According to r2SCAN+rVV10 with HSE06 band edges, R-3 NiTiO3(0001) on F-43m AlSb(111)A, fit 2 has a valence offset (film less substrate) of -3.05 eV and a conduction offset (film less substrate) of -0.443 eV. According to r2SCAN+rVV10 with HSE06 band edges, F-43m BAs(110) on R-3c TeO3(01-12) has a valence offset (film less substrate) of 2.60 eV and a conduction offset (film less substrate) of 1.20 eV. According to r2SCAN+rVV10 with HSE06 band edges, Pnma CaTiO3(100) on Fm-3m GeTe(110) has a valence offset (film less substrate) of -3.75 eV and a conduction offset (film less substrate) of -0.106 eV. At the r2SCAN+rVV10 with HSE06 band edges level, I-42d ZnSnP2(100) on P4/nmm BaHfN2(001) shows a valence offset (film less substrate) of 0.383 eV and a conduction offset (film less substrate) of -0.0422 eV. According to r2SCAN+rVV10 with HSE06 band edges, F-43m GaSb(111)B on R-3 BiI3(01-12), coincidence cell 2 has a valence offset (film less substrate) of 1.73 eV and a conduction offset (film less substrate) of 0.346 eV. At the r2SCAN+rVV10 with HSE06 band edges level, F-43m BN(110) on Ia-3 Tm2O3(110) (remark: 4f levels left out) shows a valence offset (film less substrate) of 1.21 eV and a conduction offset (film less substrate) of 1.36 eV. According to r2SCAN+rVV10 with HSE06 band edges, P63/mmc GaSe(0001) on Pm-3m SrTiO3(100) has a valence offset (film less substrate) of 1.53 eV and a conduction offset (film less substrate) of -0.00902 eV. At the r2SCAN+rVV10 with HSE06 band edges level, I41/a SrMoO4(001) on Fm-3m BaTe(100) shows a valence offset (film less substrate) of -3.89 eV and a conduction offset (film less substrate) of -0.748 eV. At the r2SCAN+rVV10 with HSE06 band edges level, F-43m BN(100) on Pm-3m SrTiO3(100) shows a valence offset (film less substrate) of 1.33 eV and a conduction offset (film less substrate) of 3.79 eV. According to r2SCAN+rVV10 with HSE06 band edges, I41/amd TiO2(112) on Fd-3m La2Sn2O7(100) has a valence offset (film less substrate) of 1.14 eV and a conduction offset (film less substrate) of 0.293 eV. At the r2SCAN+rVV10 with HSE06 band edges level, F-43m BeTe(110) on P4mm BaTiO3(100), coincidence cell 4 shows a valence offset (film less substrate) of 3.11 eV and a conduction offset (film less substrate) of 2.21 eV. At the r2SCAN+rVV10 with HSE06 band edges level, R-3m KLaO2(0001) on Fm-3m CaF2(111) shows a valence offset (film less substrate) of 6.51 eV and a conduction offset (film less substrate) of 2.14 eV. According to r2SCAN+rVV10 with HSE06 band edges, I-42d CdSnP2(110) on Pm-3m BaZrO3(110) has a valence offset (film less substrate) of 2.55 eV and a conduction offset (film less substrate) of -0.934 eV. At the r2SCAN+rVV10 with HSE06 band edges level, I41/a BaWO4(001) on P-3m1 CaMg2Sb2(0001) shows a valence offset (film less substrate) of -4.86 eV and a conduction offset (film less substrate) of 0.182 eV. According to r2SCAN+rVV10 with HSE06 band edges, I-42d MgGeAs2(001) on C2/m Ga2O3(100) has a valence offset (film less substrate) of 2.96 eV and a conduction offset (film less substrate) of 0.310 eV. According to r2SCAN+rVV10 with HSE06 band edges, R-3m B6As(01-12) on P63/mmc MoTe2(0001), coincidence cell 2 has a valence offset (film less substrate) of -1.47 eV and a conduction offset (film less substrate) of 0.713 eV. At the r2SCAN+rVV10 with HSE06 band edges level, P42/nmc ZrO2(001) on Fm-3m BaO(100) shows a valence offset (film less substrate) of -4.27 eV and a conduction offset (film less substrate) of -1.80 eV. According to r2SCAN+rVV10 with HSE06 band edges, Pbam Pb3O4(110) on Fm-3m SrF2(111) has a valence offset (film less substrate) of 4.00 eV and a conduction offset (film less substrate) of -3.33 eV. At the r2SCAN+rVV10 with HSE06 band edges level, Pca21 Bi2MoO6(110) on R-3m LiCoO2(10-14) shows a valence offset (film less substrate) of -0.702 eV and a conduction offset (film less substrate) of -1.91 eV. At the r2SCAN+rVV10 with HSE06 band edges level, Fdd2 Sr3As4(110) on I4/m Ba2CaWO6(001) shows a valence offset (film less substrate) of 3.12 eV and a conduction offset (film less substrate) of 0.000890 eV. At the r2SCAN+rVV10 with HSE06 band edges level, P63mc CdSe(10-10) on F-43m BP(100) shows a valence offset (film less substrate) of -0.428 eV and a conduction offset (film less substrate) of -0.921 eV. According to r2SCAN+rVV10 with HSE06 band edges, P4mm PbTiO3(100) on Pnma CaZrO3(010) has a valence offset (film less substrate) of 1.32 eV and a conduction offset (film less substrate) of -1.46 eV. At the r2SCAN+rVV10 with HSE06 band edges level, P4mm BaTiO3(100) on P4/nmm BiOI(001) shows a valence offset (film less substrate) of 0.336 eV and a conduction offset (film less substrate) of 1.61 eV. At the r2SCAN+rVV10 with HSE06 band edges level, P4/nmm CaHCl(001) on F-43m GaAs(110) shows a valence offset (film less substrate) of -2.19 eV and a conduction offset (film less substrate) of 1.42 eV.